Simulation summary

With r2SCAN, we obtain for Ba2PtCu in P2_1/m a real part ε_1 of the complex permittivity for 633 nm light of -0.95 and an ε_2 at 633 nm of 12.

With r2SCAN, we obtain for CeTcAsN in P4/nmm a real part ε_1 of the complex permittivity for 633 nm light of 6.6 and an ε_2 at 633 nm of 16.

Calculations on La2ScRhPd2Sn3 in Amm2 with r2SCAN yield a real part ε_1 of the complex permittivity for 633 nm light of 7.4 and an ε_2 at 633 nm of 20.

Calculations on BaPt2BiSb in P21/m with r2SCAN+rVV10 yield a real part ε_1 of the complex permittivity for 633 nm light of -0.97 and an ε_2 at 633 nm of 12.

Calculations on Sr2PdCu3Sn4 in P-4m2 with r2SCAN yield a real part ε_1 of the complex permittivity for 633 nm light of -9.6 and an ε_2 at 633 nm of 9.8.

Calculations on Y3Rh9Zn3Si2 in P-62m with r2SCAN yield a real part ε_1 of the complex permittivity for 633 nm light of -0.93 and an ε_2 at 633 nm of 22.

Calculations on Ba2BiAs2 in Immm with r2SCAN+rVV10 yield a real part ε_1 of the complex permittivity for 633 nm light of 2.5 and an ε_2 at 633 nm of 11.

Calculations on Ca3Al5 in P6_3/mmc with r2SCAN yield a real part ε_1 of the complex permittivity for 633 nm light of -0.18 and an ε_2 at 633 nm of 21.

Calculations on BaNi4As3 in P4/mmm with r2SCAN yield a real part ε_1 of the complex permittivity for 633 nm light of -6.4 and an ε_2 at 633 nm of 12.

Calculations on SrNi4Ge4 in I4/m with r2SCAN yield a real part ε_1 of the complex permittivity for 633 nm light of 2.3 and an ε_2 at 633 nm of 30.

Calculations on ordered Ta1.5Nb1.5B2 in Amm2 with r2SCAN yield a real part ε_1 of the complex permittivity for 633 nm light of 2.8 and an ε_2 at 633 nm of 24.

With r2SCAN, we obtain for ordered Hf1.5Zr0.5Si in Fmm2 a real part ε_1 of the complex permittivity for 633 nm light of 4.8 and an ε_2 at 633 nm of 18.